Computed values

HfO2 in Pca21, N on O's site next to Zr on Hf's site, charge 0, spin 1/2, on the O site with 3 Hf at a mean 2.10 Å, about C1 symmetry, nucleus: O with 4 Hf at 2.12 to 2.26 Å, 2.8 Å from the atom with the most spin; HSE (remark: the electron may be partly the host's own); principal ¹⁷O hyperfine value (smallest in size) -4.49 MHz; principal ¹⁷O hyperfine value (middle in size) -4.54 MHz; principal ¹⁷O hyperfine value (largest in size) -17.2 MHz; core-polarization part of the isotropic ¹⁷O hyperfine coupling 3.22 MHz